Computed values

| crystal | symmetry | functional | remark | result |
|---|---|---|---|---|
| olivine MgNiSiO4 | - | r²SCAN+U | - | elastic constant (C11) 212 GPa; elastic constant (C12) 83.0 GPa; elastic constant (C13) 88.0 GPa; elastic constant (C22) 240 GPa; elastic constant (C23) 94.7 GPa; elastic constant (C33) 328 GPa |
| MnTiVS4 | Cm | DFT-r2SCAN | - | elastic constant (C44) 42.2 GPa; elastic constant (C55) 44.6 GPa; elastic constant (C66) 49.6 GPa; elastic constant (C15) -2.0 GPa; elastic constant (C25) 2.7 GPa; elastic constant (C35) 9.8 GPa |
| Pd8Ga2Te | C2/m | DFT-r2SCAN | - | elastic constant (C46) 5.0 GPa |
| Chevrel-phase TbMo6S8 | - | DFT-r2SCAN | - | elastic constant (C11) 134 GPa; elastic constant (C12) 54.4 GPa; elastic constant (C13) 70.2 GPa; elastic constant (C33) 252 GPa; elastic constant (C44) 57.6 GPa; elastic constant (C14) 17.1 GPa |
| C10H10N4 | P-1 | r²SCAN+rVV10 | - | elastic constant (C11) 16.2 GPa; elastic constant (C12) 10.7 GPa; elastic constant (C13) 6.8 GPa; elastic constant (C22) 17.8 GPa; elastic constant (C23) 14.6 GPa; elastic constant (C33) 34.4 GPa |
| Ba2AgIn3 | Cm | DFT-r2SCAN | - | elastic constant (C11) 52.2 GPa; elastic constant (C12) 26.0 GPa; elastic constant (C13) 16.7 GPa; elastic constant (C22) 66.4 GPa; elastic constant (C23) 22.5 GPa; elastic constant (C33) 59.9 GPa |
| Ti2Se | Pnma | DFT-r2SCAN | - | elastic constant (C44) 89.0 GPa; elastic constant (C55) 76.4 GPa; elastic constant (C66) 93.1 GPa |
| C12H13NO2 | P21 | r²SCAN+rVV10 | - | elastic constant (C46) -1.1 GPa |
| Mg4AgGa3 | Pmma | DFT-r2SCAN | elastically unstable | elastic constant (C44) 27.4 GPa; elastic constant (C55) -2.2 GPa; elastic constant (C66) 30.4 GPa |
| La4AlSn8 | Pmm2 | DFT-r2SCAN | - | elastic constant (C44) 33.7 GPa; elastic constant (C55) 38.0 GPa; elastic constant (C66) 47.6 GPa |
| CoWO3F2 | Cmcm | r²SCAN+U | - | elastic constant (C44) 95.9 GPa; elastic constant (C55) 36.7 GPa; elastic constant (C66) 37.0 GPa |
| MnZrO3 | R3c | r²SCAN+U | - | elastic constant (C11) 294 GPa; elastic constant (C12) 145 GPa; elastic constant (C13) 121 GPa; elastic constant (C33) 237 GPa; elastic constant (C44) 77.7 GPa; elastic constant (C14) 0.4 GPa |